With r²SCAN molecular dynamics, we obtain for the recoil ejection of TiO from the surface of TiN(100) with 2 O substituted for each N at 5.6 per nm², from the bare surface (kick along the outward normal to the group TiO as a whole with ligands that it shared with its neighbours, which has 3 Ti-N, 2 Ti-O and 1 O-Ti bonds to the surface and whose Ti lies 1.77 Å below the highest atom, 0.71 nm² cell at 0 K, one trajectory after a recoil of 13.95 eV) a vertical displacement of TiO at 8.33 fs of 0.53 Å, a vertical displacement of TiO at 17.35 fs of 1.06 Å, a vertical displacement of TiO at 27.28 fs of 1.57 Å, a vertical displacement of TiO at 38.16 fs of 2.07 Å, a vertical displacement of TiO at 49.65 fs of 2.54 Å and a vertical displacement of TiO at 62.89 fs of 3.05 Å.